WVSi4C6 (P3m1) was studied in DFT (r2SCAN), where its formation energy equals 0.0 eV atom⁻¹.

TaNa₂CsSe₄ (I4̄2m, No. 121) was studied in PET-MAD-S 1.6+D3(BJ) (machine-learned potential), where its formation energy equals -1.2 eV atom⁻¹.

ZnPb₄Se₂Te₃ (I4mm, No. 107) was studied in r2SCAN+rVV10, where its formation energy equals -0.5 eV atom⁻¹.

HgSnMg₂Se₄ (C2/m, No. 12) was studied in WC, where its formation energy equals -0.8 eV atom⁻¹.

Within DFT (r2SCAN), Cu₂ThSb₂ (P3̄m1, No. 164) is found to have a formation energy of -0.5 eV atom⁻¹.

CuAgCdGeSe2Te2 (P1) was studied in DFT-LDA (remark: doubtful: it includes the strain energy of another functional's geometry), where its formation energy equals -0.1 eV atom⁻¹.

AlNi₆Ti₅ (Immm, No. 71) was studied in hybrid DFT (HSE06), where its formation energy equals -0.4 eV atom⁻¹.

Within DFT (PBEsol), AlNaS₂ (R3m, No. 160) is found to have a formation energy of -1.1 eV atom⁻¹.

CoFe₂YC (P4/mmm, No. 123) was studied in DFT (PBEsol), where its formation energy equals -0.1 eV atom⁻¹.

Zn₈SeTe₇ (R3m, No. 160) was studied in PBEsol+D3 (remark: doubtful: it includes the strain energy of another functional's geometry), where its formation energy equals -0.2 eV atom⁻¹.

Within PET-OMat-S (machine-learned potential), AlB₃Sb₄ (R3m, No. 160) is found to have a formation energy of 0.4 eV atom⁻¹.

Within PET-OMat-S (machine-learned potential), AgSb₂PSe₂ (I4̄m2, No. 119) (remark: doubtful: it relaxed to a cell whose proportions differ from the given one's by over 8%) is found to have a formation energy of 0.1 eV atom⁻¹.